With r²SCAN+U, we obtain for a neutral vacant O site (Va(O)) in trigonal Mg2VO3 (P-3m1, No. 164) a change of the net moment by a vacancy of 0.00 μB.
Calculations on SrAs2O6 (P-31m) with HSE06 yield a calculated least direct gap of 5.95 eV.
With r²SCAN, we obtain for trigonal LiY3Al2 (P-3m1, No. 164) a formation energy of -0.3 eV/atom.
Calculations on tetragonal ScAg2Sn (P4/mmm, No. 123) with r²SCAN yield a net magnetic moment of 0.0 μB/atom.
Calculations on monoclinic Cd15RhO8Te8 (C2, No. 5) with r²SCAN yield a net magnetic moment of 0.0 μB/atom.
With G₀W₀@r²SCAN (with r²SCAN's spin-orbit coupling added), we obtain for hexagonal Ca6GaN5 (P63/mcm, No. 193) a calculated least direct gap by G0W0 with spin-orbit coupling of 2.00 eV and a calculated excess of the least direct gap over the band gap by G0W0 with spin-orbit coupling of 0.26 eV.
With r²SCAN, we obtain for the (11-1) surface of Mg17Al11Si (Cm) (remark: on the Mg2AlSi side of (11−1), N next to Mg, H to Mg and Si) a barrier to splitting adsorbed NH3 in r2SCAN of 1.23 eV, a barrier to splitting gaseous NH3 in r2SCAN of 0.26 eV and a transition-state energy for splitting NH3 in r2SCAN of 0.263 eV.
Calculations on vanadium replacing Y in pyrochlore yttrium pyrogermanate (Fd-3m, No. 227) with the study of a defect (r²SCAN, against HSE06's band edges) yield a defect's formation energy in mid-gap, under the growth that favours it of 0.74 eV.
Calculations on trigonal Ba7CaTa32O88 (P312, No. 149) with r²SCAN yield a net magnetic moment of 0.0 μB/atom.
With r²SCAN, we obtain for rhombohedral ScPuO4 (R-3m, No. 166) a bulk modulus of 202 GPa.
With r²SCAN, we obtain for a (110)-oriented surface of tetragonal Ba2HfS4 (I4/mmm, No. 139) a surface energy of 0.5 J/m2.
With r²SCAN+rVV10, we obtain for the (01-12) surface of ZnPtF6 (R-3) a surface energy of 0.6 J/m2.
Calculations on triclinic Bi25GaO39 (P1, No. 1) with HSE06 yield a calculated band gap of 3.4 eV.
With r²SCAN, we obtain for orthorhombic Ca3PtN (Pnma, No. 62) an energy of the cheapest swap of two unlike atoms of 3.11 eV.
Calculations on tetragonal NbRu2Zn (P4/mmm, No. 123) with r²SCAN yield a net magnetic moment of 0.0 μB/atom.
With HSE06, we obtain for wurtzite-kesterite copper zinc silicon sulfide a calculated band gap of 3.1 eV. In experiments on Cu2ZnSiS4 (wurtz-stannite, Pmn21), the band gap is 2.97 eV (300 K, indirect).